Computed values

## CoNi3Si8 (C2/m), +1.5% biaxial strain in the (010) plane, other dimensions held
MACE-MPA-0 (machine-learned potential) results
strain energy: 6.869 meV atom⁻¹
mean in-plane stress σ_∥ (positive = tensile): 5.210 GPa

## SrCa2F6 (I4/mmm), -2% biaxial strain in the (001) plane
PET-MAD-S 1.6 (machine-learned potential) results
strain energy: 5.842 meV atom⁻¹
mean in-plane stress σ_∥ (positive = tensile): -3.270 GPa

## RuFe4 (Fmmm), sheared by +3.6% between the [001] and [100] axes
MACE-MPA-0 (machine-learned potential) results
strain energy: 6.842 meV atom⁻¹
σ_shear: 4.869 GPa

## YScInN3 (Imm2), +1.8% shear strain between [001] and [100]
r²SCAN+rVV10 results
strain energy: 1.029 meV atom⁻¹
σ_shear: 1.421 GPa

## TlGaSSe (P3m1), +2.25% (0001) biaxial strain, out-of-plane dimension fixed
PET-OMAD-S+D3(BJ) (machine-learned potential) results
strain energy: 7.299 meV atom⁻¹
mean in-plane stress σ_∥ (positive = tensile): 2.072 GPa

## In4AlP5 (R3m), biaxial ε_∥ = -2%, (0001) plane
PET-OMat-S (machine-learned potential) results
strain energy: 8.804 meV atom⁻¹
mean in-plane stress σ_∥ (positive = tensile): -2.880 GPa

## Zr3TiO8 (Amm2), -1.5% uniaxial strain along [100], other dimensions held
SevenNet-l3i5 (machine-learned potential) results
strain energy: 2.353 meV atom⁻¹
tension-positive uniaxial stress: -4.447 GPa

## LaAgOS (P3m1), +1.6% (0001) biaxial strain, out-of-plane dimension fixed
DFT-PBE results
strain energy: 7.502 meV atom⁻¹
mean in-plane stress σ_∥ (positive = tensile): 3.354 GPa